Simulation summary

When a neutral Ga-on-Au antisite in TiAu2Ga (space group P4/mmm) (32-atom cell, from the pure elements) is calculated with PET-OMat-S (machine-learned potential), the formation energy is 0.3 eV.

We ran PET-OMat-S (machine-learned potential) on a neutral Mn antisite on the Pt site in PtMn3Nb2 (space group R-3m, no. 166) (24-atom cell, from the pure elements) and found that its formation energy is 0.8 eV.

When a neutral Mo self-interstitial in Mo2WTaSe8 (space group Cm, no. 8) (24-atom cell, from the pure elements) is calculated with rVV10 (remark: doubtful: the cells may differ in a second way, such as a distortion that only some of them made, so their differences needn't come from the stated change), the formation energy is 1.9 eV.

When a neutral Y vacancy in YBaB12 (space group Fm-3m, no. 225) (56-atom cell, from the pure elements) is calculated with MS0 (remark: doubtful: it includes the strain energy of another functional's geometry), the formation energy is 3.3 eV.

When a neutral Al vacancy (next to 8 Al and 4 Mo) in Al10CuNiMo4 (space group Pmmm, no. 47) (32-atom cell, from the pure elements) is calculated with HSE (remark: doubtful: it includes the strain energy of another functional's geometry), the formation energy is 1.9 eV.

When a neutral Ca vacancy in MgCaRb2Sb2 (space group P-4m2, no. 115) (24-atom cell, from the pure elements) is calculated with r²SCAN+D3(BJ)-ATM, the formation energy is 4.0 eV.

When a neutral interstitial Cu atom in SrAs2S4 (space group P1, no. 1) (35-atom cell, from the pure elements) is calculated with r²SCAN+D4+SOC (remark: doubtful: it includes the strain energy of another functional's geometry), the formation energy is 0.4 eV.

We ran vdW-DF on a neutral O interstitial in HfTi2SnS8 (space group P2/m) (24-atom cell, from the pure elements) (remark: doubtful: it includes the strain energy of another functional's geometry) and found that its formation energy is -0.8 eV.

When a neutral Se vacancy in AlCuSeTe (space group I2_12_12_1, no. 24) (32-atom cell, from the pure elements) is calculated with DFT-LDA (remark: doubtful: it includes the strain energy of another functional's geometry), the formation energy is 3.4 eV.

When a neutral Mo antisite on the vanadium site (next to 4 Mo and 4 V) in Mo4V5 (space group I4/mmm, no. 139) (27-atom cell, Mo-rich) is calculated with HSE (remark: doubtful: it includes the strain energy of another functional's geometry), the formation energy is -0.5 eV.

When a neutral Sc vacancy (site 2 of 2) in Al2InSc3N6 (space group C2/m, no. 12) (36-atom cell, from the pure elements) is calculated with r²SCAN, the formation energy is 9.4 eV.

When a neutral Ag vacancy (12-fold site) in Sn5Ag6 (space group C2/m, no. 12) (33-atom cell, Ag-rich) is calculated with GGA-PBEsol, the formation energy is 0.7 eV.

We ran GGA-PBEsol on a neutral W vacancy (site 1 of 5) in AlW5N6 (space group P3m1, no. 156) (48-atom cell, from the pure elements) and found that its formation energy is 1.9 eV.

We ran r²SCAN on a neutral Be antisite on the Zn site in ZnBeSe2 (space group P-4m2, no. 115) (32-atom cell, from the pure elements) and found that its formation energy is -0.2 eV.

When a neutral Al vacancy in AlV4MgC2 (space group P-6m2, no. 187) (32-atom cell, from the pure elements) is calculated with SevenNet-0 (machine-learned potential), the formation energy is 2.1 eV.

We ran GGA-PBEsol on a neutral interstitial Li atom in TcRb2F6 (space group P-3m1, no. 164) (27-atom cell, from the pure elements) and found that its formation energy is -2.1 eV.